Q: What does r²SCAN+rVV10 give for I-42d CdGeAs2(110) deposited on F-43m InP(110) (remark: not checked against measurements)?
A: The valence-band edge of CdGeAs2 above that of InP is 0.42 eV and the conduction-band edge of CdGeAs2 above that of InP is -0.52 eV.

Q: What does r²SCAN+rVV10 give for the Cmcm YGe(010)/Fm-3m Pt(110) interface?
A: The work per unit area to separate the interface into two free surfaces is 4.59 J m⁻², the minimum interfacial distance is 2.45 Å and the work function difference (YGe minus Pt) is -2.88 eV.

Task: estimate the r²SCAN+rVV10 result for the R-3m Sb(0001)/R3m KBrO3(11-20) interface.
Answer: minimum interfacial distance 3.17 Å and interface dipole potential 0.22 eV

Task: estimate the DFT-r2SCAN result for AuSb2 on 4H-SiC(0001).
Answer: interfacial energy γ 1.78 J m⁻²